Q: What does r²SCAN+rVV10 give for Ni3Si(100) on Y2Si2O7(110) (remark: this method failed a lab check: work of separation)?
A: The interfacial work of separation is 1.38 J/m^2.

Q: What does r²SCAN+rVV10 give for LaMg3(111) on La2SiO5(010)?
A: The shortest interatomic distance across the interface is 2.33 Å and the potential step due to the interface dipole is 0.427 eV.

Q: What does r²SCAN+rVV10 with HSE06 band edges give for the CaHBr(001)/ZnAl2O4(100) heterointerface?
A: The valence band offset Ev(CaHBr) − Ev(ZnAl2O4) is 1.18 eV and the conduction band offset Ec(CaHBr) − Ec(ZnAl2O4) is 0.290 eV.

Task: estimate the r²SCAN+rVV10 with HSE06 band edges result for hexagonal MoS2(0001) with a Mn3Ga(001) overlayer (remark: this method failed a lab check: a barrier's change between two metals on one substrate).
Answer: electron injection barrier 0.649 eV and hole injection barrier 0.797 eV

Q: What does DFT-r2SCAN give for Mg2VN3 (Cmc21)?
A: The magnetic moment per atom is 0.00 μB/atom.

Q: What does r²SCAN+rVV10 give for R-3m LiRhO2(10-14) on P42/mnm SnO2(101)?
A: The interfacial work of separation is 1.74 J/m^2, the shortest interatomic distance across the interface is 1.86 Å and the potential step due to the interface dipole is -1.68 eV.

Task: estimate the r²SCAN+rVV10 result for HfH2(101) on Mo3B2(100).
Answer: interfacial work of separation 4.14 J/m^2, shortest interatomic distance across the interface 1.81 Å and ΔΦ (HfH2 relative to Mo3B2) -0.818 eV

Q: What does r²SCAN+rVV10 with HSE06 band edges give for Fm-3m Al(100) on Cmcm InVO4(011) (remark: this method failed a lab check: a barrier's change between two metals on one substrate)?
A: The electron injection barrier is 0.690 eV and the hole injection barrier is 3.96 eV.

Task: estimate the DFT-HSE06 result for zinc-blende gallium(III) nitride.
Answer: electron Fermi-surface complexity factor calculated with the HSE06 hybrid functional 1, me* (HSE06, lightest direction) 0.20 m0, largest principal electron effective mass (HSE06) 0.20 m0, assured n-type complexity factor calculated with the HSE06 hybrid functional 1 and assured m*_DOS,e (HSE06) 0.20 m0

Q: What does r²SCAN+rVV10 give for ZnAl2S4(100) on monoclinic BiVO4(010)?
A: The interfacial work of separation is 1.14 J/m^2, the shortest interatomic distance across the interface is 1.85 Å and the potential step due to the interface dipole is 1.29 eV.

Task: estimate the r²SCAN+rVV10 result for GaAs(110) on ZnGa2O4(110).
Answer: interfacial work of separation 1.15 J/m^2, shortest interatomic distance across the interface 1.93 Å and potential step due to the interface dipole -0.0269 eV

Q: What does r²SCAN with spin-orbit coupling give for CuGa3As2Te2 (P-4m2)?
A: The signed inversion gap at the r2SCAN level (positive if normal, negative if inverted) is 0.35 eV.

Q: What does DFT-r2SCAN give for In on amorphous ZrO2 (remark: a learned potential made the glass)?
A: The electrode work function (WF) after interface cleavage is 3.93 eV and the rigid work of separation is 0.349 J/m^2.

Q: What does r²SCAN+rVV10 give for Cu2ZnGeS4(001) on Bi2TeO6(010)?
A: The interfacial work of separation is 0.633 J/m^2, the shortest interatomic distance across the interface is 2.09 Å and the potential step due to the interface dipole is -0.888 eV.

Q: What does r²SCAN+rVV10 with HSE06 band edges give for Au(111)/LiF(001) (rock salt type)?
A: The electron injection barrier is 7.14 eV.

Task: estimate the DFT-HSE06 result for AlAs3Ca3 (Pnma).
Answer: computed Eg (direct) 1.35 eV and computed band gap including spin-orbit coupling 1.26 eV

Q: What does DFT-r2SCAN give for a-HfO2 with an Ir3Ag metal gate (remark: a learned potential made the glass; this method failed a lab check: effective work function on HfO₂)?
A: The effective gate work function φm,eff is 4.38 eV.

Q: What does r²SCAN+rVV10 give for Pm-3m CsBr(110) on F-43m GaSb(110)?
A: The interfacial work of separation is 0.241 J/m^2, the shortest interatomic distance across the interface is 3.89 Å and the potential step due to the interface dipole is -0.321 eV.

Task: estimate the a dielectric-dependent hybrid with spin–orbit coupling result for Ba0.5Pb0.5HfO3/SrZr0.75Hf0.25O3 on Ca0.5Pb0.5HfO3(001).
Answer: valence band offset Ev(Ba0.5Pb0.5HfO3) − Ev(SrZr0.75Hf0.25O3) 0.913 eV, computed bandgap of Ba0.5Pb0.5HfO3 3.99 eV and computed bandgap of SrZr0.75Hf0.25O3 6.01 eV

Task: estimate the DFT-r2SCAN result for GaGeO3 (P-31m).
Answer: magnetic moment per atom 0.00 μB/atom

Task: estimate the r²SCAN+rVV10 result for FeAl3Si2(001) on SnF4(001).
Answer: shortest interatomic distance across the interface 1.68 Å and potential step due to the interface dipole -2.45 eV

Task: estimate the HSE06 with spin–orbit coupling result for a ZnCdSe (Zn fraction 0.375)/Hg0.125Cd0.6875Mg0.1875S0.25Se0.625Te0.125 heterostructure on Zn0.3125Cd0.6875Se(001).
Answer: conduction band offset Ec(Hg0.125Cd0.6875Mg0.1875S0.25Se0.625Te0.125) − Ec(Zn0.375Cd0.625Se) -0.153 eV, valence band offset Ev(Zn0.375Cd0.625Se) − Ev(Hg0.125Cd0.6875Mg0.1875S0.25Se0.625Te0.125) -0.0645 eV, computed bandgap of Zn0.375Cd0.625Se 1.61 eV and computed bandgap of Hg0.125Cd0.6875Mg0.1875S0.25Se0.625Te0.125 1.39 eV

Q: What does r²SCAN+rVV10 with HSE06 band edges give for CuInS2(110) with an Al(110) overlayer (remark: this method failed a lab check: a barrier's change between two metals on one substrate)?
A: The electron injection barrier is 0.413 eV and the hole injection barrier is 0.775 eV.

Task: estimate the r²SCAN+rVV10 result for TmAu(100) on IrP3(100).
Answer: shortest interatomic distance across the interface 2.58 Å and potential step due to the interface dipole -1.92 eV

Q: What does r²SCAN with HSE06 band edges give for an Os/InAs(100) Schottky junction (remark: this method failed a lab check: a barrier's change between two contacts on one III–V crystal; this method failed a lab check: a barrier's change between two nitrides or other such compounds on Si or Ge)?
A: The electron injection barrier is -0.304 eV and the hole injection barrier is 0.553 eV.

Task: estimate the r²SCAN+rVV10 result for Pnma Ni3B(010) on R-3m Ba3Nb2O8(0001).
Answer: shortest interatomic distance across the interface 1.95 Å and potential step due to the interface dipole 3.41 eV

Q: What does r²SCAN with HSE06 band edges give for a RuAl/AlGaAs2(001) Schottky junction (remark: this method failed a lab check: a barrier's change between two contacts on one III–V crystal; this method failed a lab check: a barrier's change between two nitrides or other such compounds on Si or Ge)?
A: The electron injection barrier is 1.08 eV and the hole injection barrier is 0.659 eV.

Task: estimate the r²SCAN+rVV10 with HSE06 band edges result for P41212 Ti5Si4(001) on Fm-3m GeTe(100) (remark: this method failed a lab check: a barrier's change between two metals on one substrate).
Answer: electron injection barrier 0.307 eV and hole injection barrier -0.0257 eV

Q: What does r²SCAN+rVV10 give for Ag2SO4(011) on SrTiO3(110)?
A: The interfacial work of separation is 1.25 J/m^2, the shortest interatomic distance across the interface is 2.31 Å and the potential step due to the interface dipole is -0.814 eV.

Q: What does r²SCAN+rVV10 with HSE06 band edges give for the TlBiS2(10-14)/Mg2NF(001) heterointerface?
A: The valence band offset Ev(TlBiS2) − Ev(Mg2NF) is 1.24 eV and the conduction band offset Ec(TlBiS2) − Ec(Mg2NF) is -2.04 eV.

Q: What does r²SCAN+rVV10 give for BaCu2O2(001) on AlGaAs2(001) [zincblende (100)]?
A: The interfacial work of separation is 1.79 J/m^2, the shortest interatomic distance across the interface is 1.79 Å and the potential step due to the interface dipole is -1.76 eV.

Task: estimate the r²SCAN+rVV10 result for ferroelectric orthorhombic ZrO2(110) on InP(110).
Answer: interfacial work of separation 0.791 J/m^2, shortest interatomic distance across the interface 2.10 Å and potential step due to the interface dipole -1.50 eV